RPBE gives the (011) twin boundary in MnP-type NiSi with interstitial C (Γ = 1/0.66 atoms/nm²) (remark: not checked against measurements) an interstitial segregation energy from bulk NiSi at the lowest-energy segregation site (negative if exothermic) of -0.59 eV.